Atomic O_ads on the (111) face of Al (Fm$\bar{3}$m, no. 225) (unreconstructed, with the B step (close-packed, with a triangular microfacet), on the vicinal (332) surface with terraces 13.1 Å wide, one O per 8.5 Å of step, with O at the step, in an hcp hollow, bonded to 2 Al of the terrace and 1 Al of the step's edge) was studied in DFT (PBEsol), where its z − z(unrelaxed step edge) equals 0.72 Å, its lateral distance from the unrelaxed step edge (positive towards the lower terrace) equals -1.77 Å and its nearest O–Al separation equals 1.84 Å.
Intact adsorbed CO on hydroxylated m-ZrO$_{2}$($\bar{1}$11) slab with 4.5 bridge-bonded OH per nm² of surface (coverage 0.75 per nm²) was studied in r2SCAN on r2SCAN+rVV10 geometries, where its adsorbate-induced VL shift vs. the surface before adsorption equals -0.08 eV.
Within LAK on r2SCAN geometries, an O atom (bonded to 2 Ga and 1 Zn; 3.36 Å from the defect) at interstitial H (charge -1; as a hydroxyl; nearest metals Ga at 2.5 Å, Zn at 2.5 Å, Zn at 2.6 Å, Ga at 2.7 Å and In at 2.9 Å) in amorphous In-Ga-Zn-O (In:Ga:Zn = 1:3:2) (remark: such values missed their lab check; a learned potential made the glass; metals trap two of the electrons, and in HSE06 such forms are almost never as stable as charge +1; includes a lasting rearrangement of the glass) is found to have an electric quadrupole coupling constant C_Q of the O-17 nucleus of 4.11 MHz.
The reaction C2H5* + H* → C2H6(g) (recombinative desorption) at two bonded surface atoms (In-C2H5 and Sb-H) on otherwise unpassivated InSb(110) surface (1.80 nm² cell) was studied in ωB97M-V//r2SCAN+rVV10 (remark: r2SCAN+rVV10 missed its lab check on barriers), where its activation energy E$_{a}$ equals 1.54 eV and its reverse barrier from the adsorbed products equals 2.45 eV.
Within HSE06 on r2SCAN geometries, Li_i at the 90° Si-core Shockley partial in the basal plane of SiC (P6$_{3}$mc, no. 186) (4H polytype, Burgers vector 1/3⟨1-100⟩, line along ⟨11-20⟩, glide plane (0001), core structure: glide set, with the single-period reconstruction, one defect per 12.3 Å of line) (remark: the same calculation in r2SCAN missed its lab check in Si; the clean core has a lower form, which was corrected for) is found to have a dislocation binding energy of the defect with charge +1, positive if attractive of 0.33 eV.
N on Si's site next to Sn on Si's site in diamond cubic Si (Fd-3m) (net spin 0 μB at charge +1 and 1 μB at charge 0) was studied in DD-r2SCAN (remark: such values missed their lab check), where its emission FWHM at 0 K for electron capture in charge state +1 equals 0.05 eV and its FWHM at 0 K of the luminescence from hole capture by a centre of charge 0 equals 0.19 eV.
Within DFT (PBEsol), B at the Σ19 (331)[1-10] symmetric tilt grain boundary in fcc Cu (one solute atom per 1.11 nm²) (remark: only its sign in r2SCAN was checked against measurements) is found to have a Rice-Wang change in cleavage work per impurity atom (negative when embrittling), impurity at its minimum-energy site on either cleaved surface of 0.97 eV.
the gas-phase ligand exchange Ru(MeCp)2 + Al(CH3)3 → Ru(MeCp)(CH3) + Al(MeCp)(CH3)2 was studied in ωB97M-V//ωB97X-D3(BJ) (remark: not checked against measurements; one step's saddle wasn't found in DFT), where its 298 K enthalpy of the transition structure for elementary step 1 of 2 on the singlet PES relative to infinitely separated reactants equals 135.6 kJ/mol.
Within DD-r2SCAN, interstitial fluorine (F$_\text{i}$) in bixbyite In$_{2}$O$_{3}$ (Ia$\bar{3}$, no. 206) (net spin 1 μB at charge 0 and 0 μB at charge -1) (remark: such values missed their lab check) is found to have an energy released on relaxing charge state -1 from the equilibrium geometry of charge state 0 to its own of 1.75 eV.
Within BEEF-vdW on rev-vdW-DF2 geometries, an ordered monolayer of the sulfonic acid C10H5F17O3S (R-SO3H → RSO3* + H*, R = 1H,1H,2H,2H-perfluorodecyl, H* on a surface anion) on uncoated GaN(10$\bar{1}$0) substrate (3.04 molecules per nm², 1 per cell) (remark: not checked against measurements) is found to have an energy of reaction per attached molecule starting from the unfunctionalised substrate and the gas (negative if downhill) of -4.49 eV.
Barium at the hafnium position complexed with niobium at the hafnium position (Ba$_\text{Hf}$–Nb$_\text{Hf}$) in m-HfO$_{2}$ (charge -2, spin 1/2, about C1 symmetry, nucleus: O with 1 Hf at 1.99 Å, 1 Nb at 1.99 Å and 1 Ba at 2.55 Å, 1.99 Å from the atom with the most spin) was studied in HSE06 hybrid DFT, where its ¹⁷O principal hyperfine coupling constant (smallest in magnitude) equals -7.55 MHz, its principal component of A(¹⁷O) with the second-largest magnitude equals 8.27 MHz, its ¹⁷O A-tensor eigenvalue of largest magnitude equals 10.5 MHz and its core contribution to the ¹⁷O Fermi contact term equals 2.25 MHz.
Within r2SCAN meta-GGA, an O atom (bonded to 2 In and 1 Ga; 2.76 Å from the defect) at interstitial H (charge -1; as a hydroxyl; nearest metals In at 2.5 Å, Ga at 2.7 Å, In at 2.8 Å, In at 2.8 Å and Ga at 2.9 Å) in amorphous In-Ga oxide (In:Ga = 2:1) (remark: such values missed their lab check; a learned potential made the glass; it may ionize in a larger cell; metals trap two of the electrons, and in HSE06 such forms are almost never as stable as charge +1; includes a lasting rearrangement of the glass) is found to have an electric quadrupole coupling constant C_Q of the O-17 nucleus of 3.98 MHz and an EFG asymmetry parameter η of 0.69.
Within HSE06 hybrid DFT, a substitutional oxygen impurity complexed with a substitutional oxygen impurity (O$_\text{C}$–O$_\text{C}$) in C (Fd$\bar{3}$m, no. 227) (charge +1, spin 1/2, about Cs symmetry, nucleus: C with 4 C at 1.53 to 1.55 Å, 2.34 Å from the atom with the most spin) is found to have an isotropic HFCC for ¹³C of 30.9 MHz, an anisotropic ¹³C HFC A$_{aniso}$ (A∥ = A$_{iso}$ + 2A_aniso) of 3.29 MHz, a N↑ − N↓ in the atom's Voronoi cell of 0.028 electrons, an atomic s spin population ρ$_{s}$ (PAW sphere) of 0.004 electrons and a spin-up minus spin-down p occupation in the atom's PAW sphere of 0.015 electrons.
Within HSE06 on r2SCAN geometries, an O atom (bonded to 3 Ga at 1.87 to 2.09 Å) in amorphous oxide of In and Ga in the atomic ratio 1:2 (defect-free, quenched sample 4) (remark: such values missed their lab check; a learned potential made the glass) is found to have an electric quadrupole coupling constant C_Q of the O-17 nucleus of 3.77 MHz.
Within PBEsol (partly with r2SCAN force constants) + T-matrix and Boltzmann transport, molybdenum at the indium position (Mo$_\text{In}$) in InAs (charge +1, 2 unpaired electrons, no free-carrier scattering, 1e20 defects/cm³) (remark: the same calculation in r2SCAN missed its lab check on dopants that give free carriers; leaves out scattering by the defect's spin or reorientation; the host's gap nearly or wholly closes in this functional) is found to have a κ$_{lat}$ at room temperature with the defects modeled as pure mass disorder of 20.3 W/(m K).
Within r2SCAN meta-GGA, a Ga atom (bonded to 5 O; 3.97 Å from the defect) at an O vacancy holding two H (charge 0; as two H on metals; the missing O was bonded to 1 Ga and 2 Zn; nearest metals Ga at 1.8 Å, Zn at 2.0 Å, Zn at 2.1 Å, Zn at 2.8 Å and Zn at 3.7 Å) in amorphous oxide of Ga and Zn in the atomic ratio 1:1 (remark: such values missed their lab check; a learned potential made the glass) is found to have a ⁷¹Ga QCC (C_Q) of -26.9 MHz and an EFG asymmetry parameter η of 0.51.
A Ga atom (bonded to 5 O; to 6 O without the defect; 2.31 Å from the defect) at an O vacancy holding one H (charge -1; as H on metal; the missing O was bonded to 2 In and 2 Ga; nearest metals In at 1.6 Å, In at 2.1 Å, Ga at 2.2 Å, Ga at 2.3 Å and Zn at 3.4 Å) in amorphous In-Ga-Zn-O (In:Ga:Zn = 2:3:1) was studied in r2SCAN meta-GGA (remark: such values missed their lab check; a learned potential made the glass; metals trap two of the electrons, and in HSE06 such forms are almost never as stable as charge +1), where its ⁷¹Ga QCC (C_Q) equals 17.2 MHz and its EFG asymmetry parameter η equals 0.43.
Within DD-r2SCAN, osmium at the tin position (Os$_\text{Sn}$) in tetragonal rutile SnO$_{2}$ (in its lowest form at each charge) (remark: not checked against measurements) is found to have a (2+/+) charge transition level above the VBM of 1.07 eV, a pressure coefficient of the (+2/+1) transition level relative to the valence band maximum of 5 meV/GPa and a pressure coefficient of E$_{C}$ − ε(+2/+1) of 49 meV/GPa.
Within r2SCAN meta-GGA, an O atom (bonded to 3 In and 1 Zn; 3.87 Å from the defect) at an O vacancy holding one H (charge -1; as H on metal; the missing O was bonded to 2 In, 1 Ga and 1 Zn; nearest metals Ga at 1.6 Å, In at 2.1 Å, In at 2.2 Å, Zn at 2.9 Å and Zn at 3.0 Å) in amorphous In-Ga-Zn-O (In:Ga:Zn = 3:2:1) (remark: not checked against measurements; a learned potential made the glass; it may ionize in a larger cell; metals trap two of the electrons, and in HSE06 such forms are almost never as stable as charge +1; without the cell's charged background, about 0.2 eV higher per unit of positive charge; with the core hole its sign may differ) is found to have an initial-state O 1s core-level shift (CLS) from the mean O binding energy in the defect-free film of -0.62 eV and an initial-state O 1s core-level shift (CLS) from the same atom's binding energy in the pristine structure of -0.06 eV.
Within DFT (PBEsol), interstitial silicon diffusion in zinc-blende ZnS (F$\bar{4}$3m, no. 216) (path: the lowest for long-range travel, charge 0) (remark: a rival form or path lies close; a doubtful electronic state; not checked against measurements) is found to have a pressure derivative of the migration barrier, dE_m/dP of -1.8 Å3, a strain derivative of the migration barrier for biaxial strain in the (001) plane (tensile positive), minimum over orientations of -3 meV/%, a dE_m/dε for in-plane biaxial strain, (001) plane (ε > 0 in tension, max. over orientations) of 28 meV/%, a minimum strain derivative of the migration barrier over orientations, uniaxial stress along [110] (tensile strain positive) of -32 meV/% and a max. dE_m/dε over orientations (uniaxial stress ∥ [110], tensile ε > 0) of 60 meV/%.
the reactant complex of the gas-phase reaction Hf(CH3O)(MeCp)2(CH3) + HOSiH2OSiH2OH → Hf(OSiH2OSiH2OH)(MeCp)2(CH3) + CH3OH (singlet; path: proton relay through the neighboring OH; second reactant: a molecular model of a pair of neighbouring silanols; surface modeled: silica) was studied in ωB97X-D3(BJ), where its Hf–O separation for the bond created by the reaction equals 3.93 Å, its Hf-O MBO (bond formed on reaction) equals 0.04, its hydrogen–oxygen distance of the shorter bond formed during the reaction equals 1.77 Å, its Mayer bond order (MBO) of the shorter H–O bond made in the reaction equals 0.06, its H···O separation for the longer bond made in the reaction equals 3.30 Å and its H–O bond order (Mayer) for the longer of the bonds formed in the reaction equals 0.00.
Within r2SCAN+rVV10, a single Ru adatom at a close-packed step of V(110) (remark: this method missed its lab check on metal adatoms) is found to have an atomic adsorption energy at the ascending step edge, relative to the free atom (negative if bound) of -7.100 eV.
Within r2SCAN meta-GGA, a Zn atom (bonded to 4 O; 3.23 Å from the defect) at an O vacancy (charge 0; the missing O was bonded to 1 Ga and 3 Zn; nearest metals Ga at 1.4 Å, Zn at 1.6 Å, Zn at 2.2 Å, Zn at 2.3 Å and Zn at 3.2 Å) in amorphous oxide of Ga and Zn in the atomic ratio 1:2 (remark: such values missed their lab check; a learned potential made the glass) is found to have an electric quadrupole interaction constant C_Q(⁶⁷Zn) of 14.2 MHz and an EFG asymmetry parameter η of 0.51.
Within HSE06 hybrid DFT, a C vacancy near the interface of SiO2 on the polar faces of 4H-SiC (model 3) (3.2 Å into the 4H-SiC from interface 2, the C face, (000-1), of 4H-SiC against SiO2, at a site bonded to 4 Si) (remark: one site in one model; a metastable level; the carrier is trapped on other atoms nearby; involves a charge that breaks a bond of the interface's own; this method missed its lab check) is found to have a thermodynamic transition level ε(-1/-2) relative to the 4H-SiC valence band maximum of 2.50 eV, a -1/-2 ionization level below the CBM of 4H-SiC of 0.63 eV, a -1/-2 CTL referenced to the VBM of amorphous SiO$_{2}$ of 5.18 eV and an E$_{c}$ − E(-1/-2), amorphous SiO$_{2}$ of 2.29 eV.
HF* → F* + H* on Al-terminated Ni$_{2}$Al$_{3}$(10$\bar{1}$1) was studied in harmonic transition-state theory on rev-vdW-DF2 (remark: this method missed its lab check on barriers), where its base-10 logarithm of the forward reaction rate constant in s⁻¹ at 200 °C equals 12.4, its base-10 logarithm of the forward reaction rate constant in s⁻¹ at 300 °C equals 12.4, its base-10 logarithm of the forward reaction rate constant in s⁻¹ at 400 °C equals 12.4, its log10 of the site-normalized backward rate constant in s⁻¹ at unit coverages, 300 °C equals -6.2 and its log10 of the reaction probability per gas-surface collision at 300 °C equals 0.0.
gaseous AsCl(NiPr2) (name: chloro(diisopropylamido)arsenic) was studied in ωB97M-V//ωB97X-D3(BJ) (remark: not checked against measurements), where its adiabatic ionization energy (AIE) equals 6.58 eV.
V_Ga near the interface of SiO$_{2}$ on the polar faces of GaN (3.3 Å into the GaN from interface 1, the Ga face, (0001), of GaN against SiO2, at a site bonded to 4 N, Fermi level at the VBM of GaN, against α-Ga) was studied in HISS (remark: one site in one model; the defect moves or rebonds away from this site; a hybrid's energy for a metal is a doubtful reference; not checked against measurements), where its formation energy, charge state +3 equals 4.62 eV and its formation energy, charge state +2 equals 5.71 eV.
O vacancy close to the Ge(001)/GeO$_{2}$ interface (5.1 Å into the amorphous GeO2 from interface 2, total charge 0, reaction: Ge-Ge + HF → Ge-F + H-Ge) was studied in HSE06 + transition-state theory with a kT/h prefactor (remark: one path at one site in one model; may include a change elsewhere in the stack; not checked against measurements), where its common logarithm of the forward rate coefficient in s⁻¹, with zero-point correction, at 125 °C equals -0.2, its common logarithm of the forward rate coefficient in s⁻¹, with zero-point correction, at 400 °C equals 5.4, its common logarithm of the zero-point-corrected back-reaction rate in s⁻¹ at 125 °C equals -12.1 and its common logarithm of the zero-point-corrected back-reaction rate in s⁻¹ at 400 °C equals -1.7.
Silver at the germanium position (Ag$_\text{Ge}$) in tetragonal GeO$_{2}$ (charge -1, spin 1, about D2h symmetry) was studied in DD-PBE0 on HSE06 geometries, where its sum of Ag atomic spin populations equals 0.95 electrons, its sum of Ge atomic spin populations equals 0.01 electrons and its sum of O atomic spin populations equals 1.04 electrons.
Random substitution of aluminum by silver in CuAl$_{2}$ (I4/mcm, no. 140) (2.9 per 100 lattice sites, or 4% of the Al sites, atoms at rest, averaged over directions) was studied in r2SCAN + Kubo-Greenwood on PBEsol geometries, where its residual resistivity ρ$_{0}$ equals 9.5 μΩ·cm and its residual resistivity per unit defect concentration equals 3.3 μΩ cm per % of sites.
Within HSE06-D3(BJ)//r2SCAN+rVV10, the reaction O-Si(SiCl3)Cl2* + Me2NNH2 → O-Si(SiCl3)Cl(NHNMe2)* + HCl (co-reactant's ligand exchange; following O-H* + Si2Cl6 → O-Si(SiCl3)Cl2* + HCl; the grafted Si is bonded to one O of the surface; SiCl3 = trichlorosilyl) on α-cristobalite SiO2(101) with 4.9 single silanols per nm² (1.63 nm² cell) (remark: r2SCAN+rVV10 missed its lab check on barriers; a higher saddle may lie on the way; no saddle was found) is found to have a ΔE‡ relative to the adsorbed reactants of 0.92 eV.
Interstitial phosphorus (P$_\text{i}$) in orthorhombic Sb$_{2}$S$_{3}$ was studied in r2SCAN+rVV10, where its shortest P–S separation, defect charge +5 equals 1.98 Å, its shortest P–S separation, defect charge +3 equals 2.06 Å, its shortest P–S separation, defect charge +1 equals 2.07 Å, its shortest P–S separation, defect charge -1 equals 2.03 Å and its shortest P–S separation, defect charge -3 equals 2.07 Å.